{"formula": "a-In-Ga-O (cation ratio In:Ga = 1:5)", "case": "O atom (bonded to 3 Ga at 1.84 to 1.97 Å), pristine structure from quench run 1", "xc": "HSE06 on r2SCAN geometries", "remark": "such values missed their lab check; a learned potential made the glass", "¹⁷O quadrupolar coupling constant C_Q [MHz]": 4.92}